DFT results

reaction GaF(NH2)(g) → GaF(g) + NH2(g) by PBE0-D3(BJ)//ωB97X-D3(BJ) (remark: not checked against measurements) -> bond dissociation energy (BDE) at 0 K 1.22 eV
α-cristobalite SiO2(101) with 4.9 Si-H per nm², etch step (*O)3SiH + HF(g) → (*O)2SiHF + *OH (HF breaking the Si-O back bond), periodic slab with a lateral area of 1.63 nm² by r²SCAN+rVV10 (remark: charges from the smooth valence density) -> partial charge (Bader) on the reacting silicon at the transition state 3.10 e, partial charge (Bader) on the reacting oxygen at the transition state -1.56 e, partial charge (Bader) on the reacting fluorine at the transition state -0.81 e, partial charge (Bader) on the reacting hydrogen at the transition state 0.70 e